Q: What does MS2 give for neutral H_i in ReSTe in No. 119 (relative to the pure elements, supercell of 24 atoms) (remark: doubtful: it includes the strain energy of another functional's geometry)?
A: The defect formation energy is 1.40 eV.